* triclinic Nb3CdBi6O18 in No. 1: r2SCAN cadmium electric field gradient (V_zz) -8.02 ×10²¹ V/m², Cd quadrupolar asymmetry parameter η_Q 0.54
* orthorhombic AgNdBaS3 in No. 63: r²SCAN+rVV10 silver electric field gradient (V_zz) 2.90 ×10²¹ V/m², Ag quadrupolar asymmetry parameter η_Q 0.90, barium electric field gradient (V_zz) -1.72 ×10²¹ V/m², Ba quadrupolar asymmetry parameter η_Q 0.58, size of the Ba NMR quadrupolar coupling C_Q 9.82 MHz, highest Ba NQR frequency 5.18 MHz
* monoclinic Nb9Ta2 in No. 12: r2SCAN tantalum electric field gradient (V_zz) 1.54 ×10²¹ V/m², Ta quadrupolar asymmetry parameter η_Q 0.72, size of the Ta NMR quadrupolar coupling C_Q 118 MHz, highest Ta NQR frequency 23.8 MHz
* Pb4As2S6ICl in Pmn21: r²SCAN+rVV10 iodine electric field gradient (V_zz) 11.8 ×10²¹ V/m², I quadrupolar asymmetry parameter η_Q 0.40, size of the I NMR quadrupolar coupling C_Q 196 MHz, highest I NQR frequency 57.1 MHz, chlorine electric field gradient (V_zz) 5.92 ×10²¹ V/m², Cl quadrupolar asymmetry parameter η_Q 0.20
* SrRh6Si4 in P-6m2: r2SCAN strontium electric field gradient (V_zz) -2.66 ×10²¹ V/m², Sr quadrupolar asymmetry parameter η_Q 0.00, size of the Sr NMR quadrupolar coupling C_Q 19.6 MHz, highest Sr NQR frequency 3.27 MHz
* monoclinic Cu5Te2S2 in No. 12: r2SCAN tellurium electric field gradient (V_zz) 45.0 ×10²¹ V/m², Te quadrupolar asymmetry parameter η_Q 0.02, sulfur electric field gradient (V_zz) 1.29 ×10²¹ V/m², S quadrupolar asymmetry parameter η_Q 0.18, size of the S NMR quadrupolar coupling C_Q 2.16 MHz, highest S NQR frequency 1.09 MHz
* Fe-langasite NbFe3Ba3Si2O14: r²SCAN+U niobium electric field gradient (V_zz) -3.36 ×10²¹ V/m², Nb quadrupolar asymmetry parameter η_Q 0.04, size of the Nb NMR quadrupolar coupling C_Q 26.0 MHz, highest Nb NQR frequency 4.33 MHz, silicon electric field gradient (V_zz) -2.50 ×10²¹ V/m², Si quadrupolar asymmetry parameter η_Q 0.01
* Ni3Cr2Sb(PO4)6 in R3: r²SCAN+U antimony electric field gradient (V_zz) 0.30 ×10²¹ V/m², Sb quadrupolar asymmetry parameter η_Q 0.00, size of the Sb NMR quadrupolar coupling C_Q 3.94 MHz, highest Sb NQR frequency 1.18 MHz
* hexagonal Ga3PdRhSc3Ge in No. 174: r2SCAN scandium electric field gradient (V_zz) -0.64 ×10²¹ V/m², Sc quadrupolar asymmetry parameter η_Q 0.34, size of the Sc NMR quadrupolar coupling C_Q 3.43 MHz, highest Sc NQR frequency 0.726 MHz, rhodium electric field gradient (V_zz) 4.75 ×10²¹ V/m², Rh quadrupolar asymmetry parameter η_Q 0.00
* orthorhombic N2H8VF5 in No. 62: r²SCAN+U+rVV10 vanadium electric field gradient (V_zz) -6.84 ×10²¹ V/m², V quadrupolar asymmetry parameter η_Q 0.09, size of the V NMR quadrupolar coupling C_Q 8.60 MHz, highest V NQR frequency 1.84 MHz
* monoclinic ZnRhY2 in No. 11: r2SCAN rhodium electric field gradient (V_zz) -5.48 ×10²¹ V/m², Rh quadrupolar asymmetry parameter η_Q 0.99, zinc electric field gradient (V_zz) 5.16 ×10²¹ V/m², Zn quadrupolar asymmetry parameter η_Q 0.60, size of the Zn NMR quadrupolar coupling C_Q 15.2 MHz, highest Zn NQR frequency 4.31 MHz
* tetragonal PaBaCsS4 in No. 107: r²SCAN+rVV10 cesium electric field gradient (V_zz) -1.41 ×10²¹ V/m², Cs quadrupolar asymmetry parameter η_Q 0.00, size of the Cs NMR quadrupolar coupling C_Q 0.117 MHz, highest Cs NQR frequency 0.025 MHz, barium electric field gradient (V_zz) -5.01 ×10²¹ V/m², Ba quadrupolar asymmetry parameter η_Q 0.00
* ScPd4Sn in C2/m: r2SCAN scandium electric field gradient (V_zz) -0.34 ×10²¹ V/m², Sc quadrupolar asymmetry parameter η_Q 0.38, size of the Sc NMR quadrupolar coupling C_Q 1.79 MHz, highest Sc NQR frequency 0.378 MHz, tin electric field gradient (V_zz) 4.66 ×10²¹ V/m², Sn quadrupolar asymmetry parameter η_Q 0.48
* triclinic V2Fe3P6O24Te in No. 1: r²SCAN+U tellurium electric field gradient (V_zz) -9.61 ×10²¹ V/m², Te quadrupolar asymmetry parameter η_Q 0.11
* orthorhombic Ag4Sc3Ge2Si2 in No. 71: r2SCAN silicon electric field gradient (V_zz) 2.66 ×10²¹ V/m², Si quadrupolar asymmetry parameter η_Q 0.56
* tetragonal CmFeAsO in No. 129: r2SCAN oxygen electric field gradient (V_zz) 0.84 ×10²¹ V/m², O quadrupolar asymmetry parameter η_Q 0.82, size of the O NMR quadrupolar coupling C_Q 0.520 MHz, highest O NQR frequency 0.142 MHz
* monoclinic TlCsO in No. 12: r²SCAN+rVV10 cesium electric field gradient (V_zz) 5.58 ×10²¹ V/m², Cs quadrupolar asymmetry parameter η_Q 0.74, size of the Cs NMR quadrupolar coupling C_Q 0.463 MHz, highest Cs NQR frequency 0.093 MHz, thallium electric field gradient (V_zz) -32.8 ×10²¹ V/m², Tl quadrupolar asymmetry parameter η_Q 0.32
* Zr5Sb3P in P63/mcm: r2SCAN antimony electric field gradient (V_zz) 13.5 ×10²¹ V/m², Sb quadrupolar asymmetry parameter η_Q 0.43, size of the Sb NMR quadrupolar coupling C_Q 177 MHz, highest Sb NQR frequency 51.3 MHz, phosphorus electric field gradient (V_zz) 0.72 ×10²¹ V/m², P quadrupolar asymmetry parameter η_Q 0.00
* monoclinic BiRaLiSe3 in No. 11: r²SCAN+rVV10 bismuth electric field gradient (V_zz) -11.4 ×10²¹ V/m², Bi quadrupolar asymmetry parameter η_Q 0.15, size of the Bi NMR quadrupolar coupling C_Q 116 MHz, highest Bi NQR frequency 19.3 MHz
* cubic Mn3S4 in No. 227: r2SCAN sulfur electric field gradient (V_zz) -0.97 ×10²¹ V/m², S quadrupolar asymmetry parameter η_Q 0.00, size of the S NMR quadrupolar coupling C_Q 1.64 MHz, highest S NQR frequency 0.818 MHz
* Y2AlGe in Amm2: r2SCAN aluminum electric field gradient (V_zz) 1.56 ×10²¹ V/m², Al quadrupolar asymmetry parameter η_Q 0.62, size of the Al NMR quadrupolar coupling C_Q 5.54 MHz, highest Al NQR frequency 1.56 MHz, germanium electric field gradient (V_zz) -3.27 ×10²¹ V/m², Ge quadrupolar asymmetry parameter η_Q 0.19
* orthorhombic Cu2IrTi3 in No. 65: r2SCAN copper electric field gradient (V_zz) -0.98 ×10²¹ V/m², Cu quadrupolar asymmetry parameter η_Q 0.66, size of the Cu NMR quadrupolar coupling C_Q 5.23 MHz, highest Cu NQR frequency 2.80 MHz
* triclinic PdLaF6 in No. 2: r2SCAN lanthanum electric field gradient (V_zz) 9.37 ×10²¹ V/m², La quadrupolar asymmetry parameter η_Q 0.69, size of the La NMR quadrupolar coupling C_Q 46.7 MHz, highest La NQR frequency 9.50 MHz
* Ba2In7Ga in P-4m2: r2SCAN barium electric field gradient (V_zz) 2.63 ×10²¹ V/m², Ba quadrupolar asymmetry parameter η_Q 0.10, size of the Ba NMR quadrupolar coupling C_Q 15.0 MHz, highest Ba NQR frequency 7.52 MHz, gallium electric field gradient (V_zz) -6.48 ×10²¹ V/m², Ga quadrupolar asymmetry parameter η_Q 0.00
* rhombohedral TlLi2KF6 in No. 146: r2SCAN potassium electric field gradient (V_zz) 2.27 ×10²¹ V/m², K quadrupolar asymmetry parameter η_Q 0.00, size of the K NMR quadrupolar coupling C_Q 3.32 MHz, highest K NQR frequency 1.66 MHz, thallium electric field gradient (V_zz) 7.99 ×10²¹ V/m², Tl quadrupolar asymmetry parameter η_Q 0.00
* monoclinic MgCuYTe3 in No. 11: r²SCAN+rVV10 yttrium electric field gradient (V_zz) -4.29 ×10²¹ V/m², Y quadrupolar asymmetry parameter η_Q 0.68, copper electric field gradient (V_zz) -1.08 ×10²¹ V/m², Cu quadrupolar asymmetry parameter η_Q 0.94, size of the Cu NMR quadrupolar coupling C_Q 5.73 MHz, highest Cu NQR frequency 3.26 MHz
* monoclinic Zr3Hf2Si4 in No. 14: r2SCAN hafnium electric field gradient (V_zz) -9.07 ×10²¹ V/m², Hf quadrupolar asymmetry parameter η_Q 0.82, size of the Hf NMR quadrupolar coupling C_Q 739 MHz, highest Hf NQR frequency 147 MHz
* monoclinic AlV8Ge2 in No. 12: r2SCAN aluminum electric field gradient (V_zz) 2.00 ×10²¹ V/m², Al quadrupolar asymmetry parameter η_Q 0.10, size of the Al NMR quadrupolar coupling C_Q 7.10 MHz, highest Al NQR frequency 2.12 MHz, germanium electric field gradient (V_zz) -3.74 ×10²¹ V/m², Ge quadrupolar asymmetry parameter η_Q 0.84
* orthorhombic CdCeCsS3 in No. 63: r²SCAN+rVV10 cesium electric field gradient (V_zz) 4.24 ×10²¹ V/m², Cs quadrupolar asymmetry parameter η_Q 0.28, size of the Cs NMR quadrupolar coupling C_Q 0.352 MHz, highest Cs NQR frequency 0.075 MHz, cadmium electric field gradient (V_zz) -9.03 ×10²¹ V/m², Cd quadrupolar asymmetry parameter η_Q 0.16
* tetragonal CeLaLi2F8 in No. 82: r²SCAN+U lanthanum electric field gradient (V_zz) -7.81 ×10²¹ V/m², La quadrupolar asymmetry parameter η_Q 0.00, size of the La NMR quadrupolar coupling C_Q 38.9 MHz, highest La NQR frequency 8.34 MHz
* tetragonal Sn4Ag3MgCa2 in No. 115: r2SCAN calcium electric field gradient (V_zz) 1.41 ×10²¹ V/m², Ca quadrupolar asymmetry parameter η_Q 0.15, size of the Ca NMR quadrupolar coupling C_Q 1.39 MHz, highest Ca NQR frequency 0.297 MHz, magnesium electric field gradient (V_zz) -0.62 ×10²¹ V/m², Mg quadrupolar asymmetry parameter η_Q 0.00
* rhombohedral In6CdCl8 in No. 148: r²SCAN+rVV10 cadmium electric field gradient (V_zz) 0.33 ×10²¹ V/m², Cd quadrupolar asymmetry parameter η_Q 0.00, indium electric field gradient (V_zz) -6.44 ×10²¹ V/m², In quadrupolar asymmetry parameter η_Q 0.42, size of the In NMR quadrupolar coupling C_Q 120 MHz, highest In NQR frequency 19.7 MHz